First-principles data

crystal  space group  functional  result
BaTe₄Th  #12  r2SCAN+rVV10  average net Bader charge per Ba atom 1.40 e; average net Bader charge per Th atom 2.01 e; average net Bader charge per Te atom -0.85 e
AgCa₂Sn  #123  DFT-r2SCAN  minimum Ca–Ag interatomic distance 3.26 angstrom; minimum Ca–Sn interatomic distance 3.26 angstrom
CsCu₂Mn₃Te₆  #12  r2SCAN+rVV10  density of electronic states at εF 0.38 per eV per atom
HfSe₆V₂  #12  r2SCAN+rVV10  Hf 5d orbital occupancy per atom 2.8; V 3d orbital occupancy per atom 3.7; centroid of the occupied V 3d PDOS (EF = 0) -2.26 eV; Se 4p orbital occupancy per atom 4.4; centroid of the occupied Se 4p PDOS (EF = 0) -2.88 eV